Simulation summary

- polar orthorhombic HfO2 doped with 3.12% Sr (cation-site basis) with both compensating (1.56%) and uncompensated (1.56%) vacancies on the O sites, zero stress, single Hf31SrO62 SQS, homogeneous polarization switching via the tetragonal phase: HSE06 on r²SCAN+rVV10 geometries (remark: not checked against measurements; the tetragonal structure is distorted) barrier height for polarization switching 65.0 meV per formula unit
- wz-Zn0.67Mg0.33O with a cation-site Sr concentration of 16.7%, zero stress, single Zn24Mg16Sr8O48 SQS, homogeneous polarization switching via the nonpolar h-BN-like phase: r²SCAN+rVV10 (remark: not checked against measurements) barrier height for polarization switching 64.5 meV per formula unit, E_reversed − E_initial (dopants fixed in place) -5.5 meV per formula unit, P_s = ΔP/2 along the c axis 71.5 μC/cm²
- polar orthorhombic (Pca21) HfO2 with Sc on 6.25% of the cation sites and compensating vacancies on 1.56% of the O sites, (111) film at +2% biaxial strain, one quasi-random Hf30Sc2O63 cell, uniform polarization reversal with the polar and spacer layers swapping roles: HSE06 on r²SCAN+rVV10 geometries (remark: not checked against measurements; may be too low, as this method's own top may lie elsewhere; another path to the same state is lower) barrier height for polarization switching 42.2 meV per formula unit
- HfO2:(Ca,Nb) in the polar Pca2₁ phase, on 3.12% and 6.25% of cation sites respectively, mechanically free, single SQS configuration Hf29Nb2CaO64, uniform polarization flip, spacer layers turn polar and polar layers turn into spacers: r²SCAN+rVV10 (remark: not checked against measurements; another path to the same state is lower) barrier height for polarization switching 83.1 meV per formula unit
- polar Pca2₁ phase of ZrO2 with 12.5 cat.% Sc and compensating vacancies on 3.12% of O sites, (001) epitaxial film, 0% biaxial strain, alloy modeled by one Zr28Sc4O62 SQS, polarization reversal of 32 formula units along the lowest path found without constraints: LDA (remark: not checked against measurements) barrier height for polarization switching 5.5 meV per formula unit
- HfO2:(Sr,Ta) in the polar Pca2₁ phase, on 3.12% and 6.25% of cation sites respectively, zero stress, single Hf29Ta2SrO64 SQS, homogeneous polarization switching via the tetragonal phase: r²SCAN+rVV10 (remark: not checked against measurements) barrier height for polarization switching 71.3 meV per formula unit, E_reversed − E_initial (dopants fixed in place) -5.9 meV per formula unit, P_s = ΔP/2 along the c axis 53.9 μC/cm²
- wz-AlN with Hf and compensating vacancies on 6.25% and 2.08% of the cation lattice sites, respectively, (0001) epitaxial film, +1% biaxial strain, alloy modeled by one Al44Hf3N48 SQS, polarization reversal of 48 formula units along the lowest path found without constraints: r²SCAN (remark: not checked against measurements) barrier height for polarization switching 74.1 meV per formula unit
- wz-ZnO with a cation-site Mn concentration of 25%, stress-free, one Zn36Mn12O48 SQS, most favourable unconstrained ferroelectric reversal path identified in a cell of 48 f.u.: LDA (remark: not checked against measurements; an electronic state is unsure; a structure has almost no gap, so the k-mesh may be too coarse) barrier height for polarization switching 63.3 meV per formula unit
- Pca2₁ ZrO2 with 3.12% Al on cation sites and 1.56% H on anion sites, stress-free, one Zr31AlO63H SQS, most favourable unconstrained ferroelectric reversal path identified in a cell of 32 f.u.: r²SCAN (remark: not checked against measurements) barrier height for polarization switching 31.4 meV per formula unit
- polar Pca2₁ phase of Hf0.5Zr0.5O2 with 6.25 cat.% Ho and compensating vacancies on 1.56% of O sites, zero stress, one Hf15Zr15Ho2O63 SQS supercell, coherent switching, oxygen moving across the cation planes, Pbcm pathway: GGA-PBEsol (remark: not checked against measurements) barrier height for polarization switching 148.4 meV per formula unit, E_reversed − E_initial (dopants fixed in place) 3.3 meV per formula unit, P_s = ΔP/2 along the c axis 66.3 μC/cm²
- polar orthorhombic Hf0.5Zr0.5O2 containing Si on 3.12% of cation sites and uncompensated V_O on 3.12% of O sites, zero stress, one Zr16Hf15SiO62 SQS supercell, coherent switching, oxygen moving across the cation planes, Pbcm pathway: GGA-PBEsol (remark: not checked against measurements) barrier height for polarization switching 140.7 meV per formula unit, E_reversed − E_initial (dopants fixed in place) 28.9 meV per formula unit, P_s = ΔP/2 along the c axis 68.4 μC/cm²
- Hf0.5Zr0.5O2:(Sc,P) in the polar Pca2₁ phase, on 9.38% and 9.38% of cation sites respectively, stress-free, one Hf13Zr13Sc3P3O64 SQS, most favourable unconstrained ferroelectric reversal path identified in a cell of 32 f.u.: HSE06 on r²SCAN+rVV10 geometries (remark: not checked against measurements; may be too low) barrier height for polarization switching 71.4 meV per formula unit
- wurtzite AlN co-doped with 25% Mg and 25% Hf on the cation sublattice, with the dopants restricted to every other basal plane, stress-free Al24Mg12Hf12N48 supercell, lowest-barrier unconstrained polarization reversal pathway found in 48 f.u.: LDA (remark: not checked against measurements) barrier height for polarization switching 21.0 meV per formula unit
- Hf0.5Zr0.5O2 in space group Pca2₁ (No. 29), biaxially strained (+1%) (011) film, single Hf16Zr16O64 SQS, coherent polarization reversal through the tetragonal structure: LDA (remark: not checked against measurements) barrier height for polarization switching 63.9 meV per formula unit, P_s = ΔP/2 along the c axis 54.5 μC/cm²
- HfO2:(Y,W) in the polar Pca2₁ phase, on 12.5% and 6.25% of cation sites respectively, stress-free, one Hf26Y4W2O64 SQS, most favourable unconstrained ferroelectric reversal path identified in a cell of 32 f.u.: r²SCAN+rVV10 (remark: not checked against measurements; the saddle is unconfirmed; its saddle is one of uniform reversal) barrier height for polarization switching 28.8 meV per formula unit
- wurtzite GaN with Ca on 25% of the cation sites and Ge on 25% of the cation sites, stress-free, one quasi-random Ga24Ca12Ge12N48 cell, lowest unconstrained path found for polarization reversal in 48 formula units: r²SCAN+rVV10 (remark: not checked against measurements) barrier height for polarization switching 60.6 meV per formula unit
- polar orthorhombic (Pca21) ZrO2 with Mg on 6.25% of the cation sites and Nb on 12.5% of the cation sites, stress-free, one quasi-random Zr26Nb4Mg2O64 cell, lowest unconstrained path found for polarization reversal in 32 formula units: LDA (remark: not checked against measurements) barrier height for polarization switching 22.1 meV per formula unit
- wurtzite Al0.75Sc0.25N with As on 2.08% of the anion sites, stress-free, one quasi-random Al36Sc12N47As cell, uniform polarization reversal through the layered hexagonal structure: GGA-PBEsol (remark: not checked against measurements) barrier height for polarization switching 126.4 meV per formula unit, E_reversed − E_initial (dopants fixed in place) 14.8 meV per formula unit, P_s = ΔP/2 along the c axis 111.9 μC/cm²
- polar orthorhombic (Pca21) ZrO2 with La on 6.25% of the cation sites and Mo on 3.12% of the cation sites, stress-free, one quasi-random Zr29La2MoO64 cell, uniform polarization reversal with oxygen crossing the cation planes, through Pbcm: HSE06 on r²SCAN+rVV10 geometries (remark: not checked against measurements) barrier height for polarization switching 152.9 meV per formula unit
- ZrO2:(La,Ta) in the polar Pca2₁ phase, on 6.25% and 6.25% of cation sites respectively, (001)-oriented film at +2% epitaxial strain, biaxial, one Zr28La2Ta2O64 special quasirandom structure, uniform switching through the Pbcm phase, oxygen ions passing through the cation planes: HSE06 on r²SCAN+rVV10 geometries (remark: not checked against measurements) barrier height for polarization switching 180.3 meV per formula unit
- wz-ZnO with In and compensating vacancies on 8.33% and 4.17% of the cation lattice sites, respectively, zero stress, single Zn42In4O48 SQS, homogeneous polarization switching via the nonpolar h-BN-like phase: r²SCAN+rVV10 (remark: not checked against measurements) barrier height for polarization switching 67.4 meV per formula unit, E_reversed − E_initial (dopants fixed in place) -4.2 meV per formula unit, P_s = ΔP/2 along the c axis 77.2 μC/cm²
- o-Hf0.5Zr0.5O2 (Pca2_1) anion-doped with Se on 3.12% of the anion sublattice, stress-free, one Hf16Zr16O62Se2 SQS, most favourable unconstrained ferroelectric reversal path identified in a cell of 32 f.u.: GGA-PBEsol (remark: not checked against measurements; the path passes a structure below both polar states) barrier height for polarization switching 22.4 meV per formula unit
- HfO2:(Al,Mo) in the polar Pca2₁ phase, on 6.25% and 3.12% of cation sites respectively, mechanically free, single SQS configuration Hf29Al2MoO64, uniform polarization flip, spacer layers turn polar and polar layers turn into spacers: r²SCAN+rVV10 (remark: not checked against measurements) barrier height for polarization switching 46.9 meV per formula unit, E_reversed − E_initial (dopants fixed in place) 10.6 meV per formula unit, P_s = ΔP/2 along the c axis 45.9 μC/cm²
- tin-doped Hf0.5Zr0.5O2 in the polar Pca2_1 phase, Sn on 6.25% of cation sites, (001) epitaxial film, +2% biaxial strain, alloy modeled by one Hf15Zr15Sn2O64 SQS, polarization reversal of 32 formula units along the lowest path found without constraints: r²SCAN+rVV10 (remark: not checked against measurements; the path passes a structure below both polar states; its saddle is one of uniform reversal) barrier height for polarization switching 10.8 meV per formula unit
- polar Pca2₁ phase of Hf0.5Zr0.5O2 with 3.12 cat.% Sr and compensating vacancies on 1.56% of O sites, (001) epitaxial film, -2% biaxial strain, alloy modeled by one Zr16Hf15SrO63 SQS, polarization reversal of 32 formula units along the lowest path found without constraints: r²SCAN+rVV10 (remark: not checked against measurements) barrier height for polarization switching 29.1 meV per formula unit
- wurtzite Al0.75Sc0.25N with 4.17% Ca and 4.17% Si on the cation sublattice, stress-free, one Al32Sc12Si2Ca2N48 SQS, most favourable unconstrained ferroelectric reversal path identified in a cell of 48 f.u.: r²SCAN (remark: not checked against measurements) barrier height for polarization switching 73.1 meV per formula unit
- polar Pca2₁ phase of HfO2 with 6.25 cat.% Sr and compensating vacancies on 3.12% of O sites, uniform switching with polar-spacer interchange, (111) film, ε_biax = -2%, one quasirandom Hf30Sr2O62 cell: LDA (remark: not checked against measurements) barrier height for polarization switching 75.6 meV per formula unit, E_reversed − E_initial (dopants fixed in place) 67.3 meV per formula unit, P_s = ΔP/2 along the c axis 50.4 μC/cm²
- Pca2₁ ZrO2 with 6.25% La on cation sites and 3.12% F on anion sites, mechanically free, single SQS configuration Zr30La2O62F2, uniform polarization flip, spacer layers turn polar and polar layers turn into spacers: GGA-PBEsol (remark: not checked against measurements) barrier height for polarization switching 45.8 meV per formula unit, E_reversed − E_initial (dopants fixed in place) 30.4 meV per formula unit, P_s = ΔP/2 along the c axis 48.6 μC/cm²
- wurtzite AlN with 16.7% Zn and 16.7% Si on the cation sublattice, (0001) epitaxial film, biaxial strain of 0%, alloy modelled by one Al32Zn8Si8N48 SQS, spatially uniform P reversal passing through hexagonal BN-like layers: HSE06 on r²SCAN+rVV10 geometries (remark: not checked against measurements) barrier height for polarization switching 510.2 meV per formula unit
- polar orthorhombic HfO2 doped with 3.12% Ca (cation-site basis) with both compensating (1.56%) and uncompensated (3.12%) vacancies on the O sites, mechanically free, single SQS configuration Hf31CaO61, uniform polarization flip, spacer layers turn polar and polar layers turn into spacers: HSE06 on r²SCAN+rVV10 geometries (remark: not checked against measurements) barrier height for polarization switching 65.0 meV per formula unit
- wurtzite GaN with 4.17% Sr and 4.17% Zr on the cation sublattice, zero stress, single Ga44Sr2Zr2N48 SQS, homogeneous polarization switching via the nonpolar h-BN-like phase: r²SCAN+rVV10 (remark: not checked against measurements) barrier height for polarization switching 428.3 meV per formula unit, E_reversed − E_initial (dopants fixed in place) 7.0 meV per formula unit, P_s = ΔP/2 along the c axis 128.6 μC/cm²
- polar Pca2₁ phase of Hf0.5Zr0.5O2 with 6.25 cat.% Ba and compensating vacancies on 3.12% of O sites, (111)-oriented film at -2% epitaxial strain, biaxial, one Hf15Zr15Ba2O62 special quasirandom structure, uniform switching through the Pbcm phase, oxygen ions passing through the cation planes: r²SCAN (remark: not checked against measurements) barrier height for polarization switching 117.0 meV per formula unit, E_reversed − E_initial (dopants fixed in place) -3.2 meV per formula unit, P_s = ΔP/2 along the c axis 59.8 μC/cm²